LAK gives Al_Hf in the TiN(001)/a-HfO2/TiN(001) stack (6-fold O-coordinated site in a-HfO2, 5.2 Å from the electrode's outermost plane at interface 1, 8.6×10¹³ cm⁻²) (remark: one site in one model) a charge state at the electrode's Fermi level of -1 e, a number of Bader electrons that the electrode gains from the defect of -0.47 and a Bader charge of the Al atom of 2.60 e.